Computed values

compound & space group & method & remark & E_f [eV/atom] \\
\hline
monoclinic BiSbO4 & P21/c, #14 & PBE+D4 & - & -1.07 \\
monoclinic AgCu2In & Pm, #6 & revPBE+D3(BJ) & doubtful: it includes the strain energy of another functional's geometry & 0.06 \\
tetragonal Au3Se2 & P-421m, #113 & r2SCAN+rVV10 & doubtful: it includes the strain energy of another functional's geometry & 0.18 \\
rhombohedral Sn2Si2CGe3 & R3m, #160 & PET-OMat-S (machine-learned potential) & - & 0.50 \\